We ran r2SCAN+rVV10 on N2 adsorbed on bare Co(0001) (coverage 1.19 per nm², intact) and found that its shortest bond from adsorbate N to surface Co is 1.84 angstrom and its largest adsorption-induced change in N-N bond length is 0.018 angstrom.

When iPr-amd adsorbed on Co/Si-terminated CoSi(100) (iPr-amd: N,N'-diisopropylacetamidinate) is calculated with rev-vdW-DF2, the shortest N–Co bond length between adsorbate and surface is 1.94 angstrom, the shortest N–Si bond length between adsorbate and surface is 1.83 angstrom, the d_max(C-C) within the adsorbate is 1.53 angstrom and the longest carbon-nitrogen bond length in the adsorbate is 1.49 angstrom.